First-principles data

At the rev-vdW-DF2 level, MoO2(CH3)I adsorbed on Mo(321) (remark: some starts fell apart, so it may be short-lived) shows a shortest bond from adsorbate Mo to surface Mo of 2.54 Å, a shortest bond from adsorbate C to surface Mo of 2.51 Å, a shortest bond from adsorbate H to surface Mo of 2.15 Å, a shortest bond from adsorbate I to surface Mo of 2.83 Å, a shortest bond from adsorbate O to surface Mo of 1.98 Å and a Mo-C bond length within the adsorbate of 2.18 Å.